SiF3N(CH3)2* dissociation to N(CH3)2* and SiF3* on the Si termination of ZrSi2(021) (c < a < b setting) was studied in RPBE//rev-vdW-DF2 (remark: DFT didn't follow the whole path; the reactant is unbound in this method, so this means little), where its activation energy (E_a) relative to the adsorbed reactant state equals 1.03 eV.
Within r2SCAN on HSE06 geometries, the Be_C defect in cubic diamond (C) (net charge 0, S = 1 spin state, roughly Cs-symmetric) (remark: such values missed their lab check; not corrected for spin contamination; D's sign means little) is found to have a spin-spin contribution to the zero-field splitting D of 1794 MHz and an absolute value of the rhombic ZFS parameter E (spin-spin part) of 527 MHz.
Within PBE0-D3(BJ)//ωB97X-D3(BJ), gaseous GaMe2(hmds) (name: (bis(trimethylsilyl)amido)dimethylgallium) is found to have a vertical ionization potential of 7.95 eV.
the Ni(111)/wz-Al0.75Y0.25N(0001)/Ni(111) heterostructure under short-circuit conditions (monodomain ferroelectric 8 cation layers thick, fcc Ni strained to be commensurate with it, less abundant cation ordered into zigzag chains, sharp interfaces) was studied in RPBE on r2SCAN+rVV10 geometries (remark: the same calculation in HSE06 missed its lab check), where its n-type Schottky barrier with polarisation pointing away from the interface equals 1.18 eV, its Φ_n (P pointing toward the interface) equals 1.58 eV, its depth of the valence-band maximum below the electrode Fermi level (P away from the interface) equals 1.66 eV and its hole SBH at the interface on the head side of the polarization vector equals 1.27 eV.
The N_i defect in monoclinic ZrO2 (total magnetic moment 0 μB for q = +5 and 1 μB for q = +4, metastable configuration at q = +5) was studied in r2SCAN (remark: one charge is never the lowest (negative U); an unsure charge correction; one charge would lose its carrier to a band), where its generalised configuration coordinate offset ΔQ between the +5 and +4 charge states equals 2.33 amu^½ Å and its largest single-atom relaxation between charge states +5 and +4 equals 0.29 angstrom.
Within optB88-vdW//rev-vdW-DF2, Co(CH2CHCH2)(CO)3 adsorbed on Co/Si-terminated CoSi(100) precovered with 5.1 I per nm² (1.56 nm² cell) (remark: the same calculation in rev-vdW-DF2 missed its lab check on clean surfaces) is found to have a ΔE_ads (negative for stable adsorption) of -0.53 eV.
Within r2SCAN, the (Ga_Al + Zr_Al) complex in AlN (charge +1, atom: Ga with 4 N at 1.93 to 1.97 Å, part of the defect) is found to have a ground-state Bader charge of Ga of 1.60 e.
The reaction Ti-O + NH3 → Ti-NH2 + H-O of one molecule with one Ti-O bond in a-SrTiO3 (average of 3 typical bonds) was studied in r2SCAN+rVV10 (remark: this method missed its lab check on reaction energies; a learned potential made the glass; the search is unsure in glasses with a metal; at some sites the attacked bond doesn't fully break), where its reaction energy relative to the gas-phase molecule and the pristine glass (negative = exothermic) equals 1.20 eV.
Within r2SCAN, an O atom (bonded to 4 In; 2.77 Å from the defect) at an O vacancy holding two H (charge 0; as two H on metals; the missing O was bonded to 2 In, 1 Ga and 1 Zn; nearest metals Zn at 2.1 Å, In at 2.2 Å, Ga at 2.3 Å, In at 2.4 Å and In at 3.3 Å) in amorphous In-Ga-Zn oxide (In:Ga:Zn = 1:2:1) (remark: not checked against measurements; a learned potential made the glass; with the core hole its sign may differ) is found to have an initial-state O 1s core-level shift (CLS) from the mean O binding energy in the defect-free film of 0.22 eV and a change in the atom's initial-state O 1s binding energy on introducing the defect of 0.20 eV.
Within ωB97M-V//ωB97X-D3(BJ), the gas-phase ligand exchange Mo(CH2CHCH2)Cp(CO)2 + AlI3 → MoCpI(CO)2 + Al(CH2CHCH2)I2 (remark: not checked against measurements) is found to have an enthalpy change from reactants to products at 298 K of 117.0 kJ mol⁻¹, a ΔG_r at 1 bar and 100 °C of 100.7 kJ mol⁻¹, a ΔG_r at 1 bar and 200 °C of 96.7 kJ mol⁻¹, a ΔG_r at 1 bar and 300 °C of 92.8 kJ mol⁻¹ and a ΔG_r at 1 bar and 400 °C of 89.0 kJ mol⁻¹.
Within G0W0@ωB97X-D3(BJ)//ωB97X-D3(BJ), gaseous MoOCl(OiPr) (name: chloro(isopropoxo)oxomolybdenum) (remark: not checked against measurements) is found to have an electron binding energy of occupied level 7, numbered downward from the highest with degenerate levels taken together of 11.6 eV, an electron binding energy of occupied level 8, numbered downward from the highest with degenerate levels taken together of 12.3 eV, an electron binding energy of occupied level 9, numbered downward from the highest with degenerate levels taken together of 12.4 eV, an electron binding energy of occupied level 10, numbered downward from the highest with degenerate levels taken together of 13.4 eV, an electron binding energy of occupied level 11, numbered downward from the highest with degenerate levels taken together of 13.4 eV and an electron binding energy of occupied level 12, numbered downward from the highest with degenerate levels taken together of 13.4 eV.
Within harmonic transition-state theory on RPBE//rev-vdW-DF2, the reaction Mo((CH3)3CN)2(N(CH3)2)2* → Mo((CH3)3CN)2(CH3NCH2)(N(CH3)2)* + H* on Mo(321) precovered with 7.8 H per nm² (1.67 nm² cell) (remark: may be too fast, as any rise to the separated fragments isn't counted) is found to have a log10 γ (reaction probability per gas-phase collision with the surface, no blocking by the layer, 300 °C) of -18.2.
amorphous W2C with one W atom replaced by Ga (site-averaged) was studied in r2SCAN (remark: not checked against measurements; a learned potential made the glass), where its substitution energy relative to bulk Ga and bulk W equals 0.62 eV.
As_Ta in ε-TaN(10-11) (N termination, site depth 0.6 Å) (As does not stay on-site when relaxed) was studied in rev-vdW-DF2 (remark: this method missed its lab check on pure metals; metastable, as the impurity lies lower away from the site), where its substitutional impurity formation energy (μ_As set by gaseous AsH3 minus 3/2 H2, μ_Ta by bulk solid Ta) equals 0.81 eV.
the reaction IrF6* + H* → IrF5* + HF* on Si-terminated IrSi(011) (axes b < a < c) precovered with 10.2 H per nm² (1.57 nm² cell) was studied in harmonic transition-state theory on rev-vdW-DF2 (remark: this method missed its lab check on clean surfaces' barriers; the barrier may be too low, as DFT didn't follow the whole path; DFT didn't follow the whole path; may be too fast, as any rise to the separated fragments isn't counted; further bonds break past the saddle), where its log10 of the site-normalized forward rate constant in s⁻¹ at unit coverages, 200 °C equals -3.1, its log10 of the site-normalized forward rate constant in s⁻¹ at unit coverages, 300 °C equals 0.0 and its log10 of the site-normalized forward rate constant in s⁻¹ at unit coverages, 400 °C equals 2.1.
Within rev-vdW-DF2, an ordered monolayer of the carboxylic acid C5H10O2 (R-COOH → RCOO* + ½ H2, R = butyl) on bare CoSi2(111), ending in a Si-Co-Si trilayer (remark: not checked against measurements; a small difference, which magnifies errors; at one density or more, includes a rearrangement of the surface) is found to have a ΔE_rxn per additional molecule for a coverage change from 4.10 to 5.47 nm⁻² (exothermic if negative) of 0.6 eV.
Within r2SCAN+rVV10, a polar Pca2_1 Hf0.5Zr0.5O2(001) slab between the (110) faces of two tungsten electrodes shorted together (8 cation planes thick, ordered alloy, bcc W strained to fit the film, single domain, polarization counted from cubic fluorite, with Sn in place of all the outermost cations at its top interface, polarized away from the top interface, at the interface that the polarization points away from) (remark: not checked against measurements; an interface reacted) is found to have a density of atomic contacts across the interface between film-side O and electrode-side W of 21.5 per nm², a minimum O(film)–W(electrode) interatomic distance d_min of 1.98 angstrom, a mean interfacial bond length between film O and electrode W of 2.09 angstrom, a density of atomic contacts across the interface between film-side Sn and electrode-side W of 13.9 per nm², a minimum Sn(film)–W(electrode) interatomic distance d_min of 2.81 angstrom and a mean interfacial bond length between film Sn and electrode W of 3.16 angstrom.
Rh on Ti's site in tetragonal PbTiO3 (space group P4mm) was studied in HSE06 (remark: a charge may not be stable; a lower state may be missing), where its minimum stable charge state equals -3 e.
Within r2SCAN, an extra O atom in amorphous Ni50Ta50 (in one cell, at the most stable site, with nearby atoms Ta 2.06, Ta 2.10, Ta 2.18, Ta 2.20, Ta 2.31 Å away) (remark: a most stable site has a host atom moved to another place, and a lower one may have been missed; a learned potential made the glass) is found to have a vibration frequency of the softest of the three oxygen modes in a static host of 335 cm-1, a partial-Hessian vibrational frequency (only the O atom displaced, middle of three modes) of 376 cm-1 and a wavenumber of the highest of three localised oxygen modes in a rigid host of 577 cm-1.
A random O atom in a-InGaZnO4 model prepared by cooling at 3 K/ps (pristine structure) was studied in r2SCAN with half a core hole (remark: such values missed their lab check; a learned potential made the glass), where its O K-edge XAS centroid (528–548 eV, 1 eV broadening, calibrated to the measured ZnO peak, averaged over the 5 O sites bonded to 2 In, 1 Ga and 1 Zn) equals 538.66 eV, its center of gravity of the O K-edge absorption between 528 and 548 eV, averaged over the 3 sites with 2 In and 2 Zn nearest neighbors (1 eV broadening, calibrated against the experimental ZnO peak) equals 538.52 eV, its center of gravity of the O K-edge absorption between 528 and 548 eV, averaged over the 3 sites with 3 In and 1 Zn nearest neighbors (1 eV broadening, calibrated against the experimental ZnO peak) equals 538.33 eV, its center of gravity of the O K-edge absorption between 528 and 548 eV, averaged over the 7 sites with 1 In and 2 Ga nearest neighbors (1 eV broadening, calibrated against the experimental ZnO peak) equals 539.02 eV and its O K-edge XAS centroid (528–548 eV, 1 eV broadening, calibrated to the measured ZnO peak, averaged over the 8 O sites bonded to 1 In, 1 Ga and 1 Zn) equals 538.86 eV.
The reaction O-H* + Ta(NMe2)5 → O-Ta(NMe2)4* + HNMe2 (first ligand exchange) on hydroxylated m-HfO2(001) (7.6 bridging OH nm⁻²) (A = 1.06 nm² per surface cell) was studied in rev-vdW-DF2//r2SCAN+rVV10 (remark: r2SCAN+rVV10 missed its lab check on barriers; crowded by its periodic images), where its barrier height referenced to the adsorbed state equals 0.32 eV, its transition-state energy relative to the separated reactants equals -0.60 eV and its reverse activation energy from the adsorbed products equals 0.17 eV.
Within r2SCAN, Ir self-diffusion along the coincidence interface of Ir(111) with Ta-terminated WC-type TaN(0001) (coincidence-site match of 16:13 surface cells, θ = 13.9°, TaN strain 2.7%, 2.7%) (remark: this method missed its lab check; an idealized interface) is found to have a sum of migration energy along [-101] and any defect formation energy of 3.00 eV, a sum of migration energy along [1-21] and any defect formation energy of 3.00 eV and an activation energy difference relative to bulk diffusion, along the easiest direction of -1.33 eV.
Within HSE06-D3(BJ)//r2SCAN+rVV10, the etch step (*Ge)(*Si)Ge(OH)2 + H2O(g) → (*Ge)Ge(OH)3 + *SiH (H2O breaking the Ge-Si back bond; once the site has reacted with 1 H2O) on (2×1) Si0.5Ge0.5(100) with one hydrogen atom chemisorbed on each atom of the surface dimers (the Ge whose 2.40 Å bond is severed, initially bonded to O (1.79, 1.80 Å), Si (2.40 Å) and Ge (2.44 Å), simulation cell of 1.22 nm²) (remark: r2SCAN+rVV10 missed its lab check on barriers; one random arrangement of the alloy) is found to have an E_act (adsorbed reactants → TS) of 1.72 eV, a transition-state energy relative to the separated reactants of 1.26 eV and a reverse barrier height of 1.12 eV.
Within HSE06 on r2SCAN geometries, InN (P63mc) with Ge on 2.78% of the In sites (8.9×10²⁰ cm⁻³) (periodic array of neutral dopants, at the undoped r2SCAN lattice, no spin-orbit coupling) (remark: not checked against measurements) is found to have a M_rms·V_cell for dopant scattering of electrons (q = 0.55 Å⁻¹, states 1.44 eV from E_c) of 39 eV Å³.